Calculated properties

## GaN(0001) with NH2 on three of every four top Ga atoms and NH3 on the fourth, with adsorbed ClF3, coverage 0.95 per nm², intact
r2SCAN+rVV10 results
remark: the slab has an unscreened polarization field; at best metastable, as a reacted form is lower in r2SCAN+rVV10
substrate deformation energy E_def,sub: 0.58 eV
adsorbate distortion energy: 0.35 eV
interaction energy of the strained adsorbate and surface in the distortion/interaction analysis: -1.92 eV
change in nonlocal dispersion energy on adsorption: -0.22 eV
ΔZPE of adsorption: 0.01 eV
highest adsorbate harmonic frequency: 566 cm-1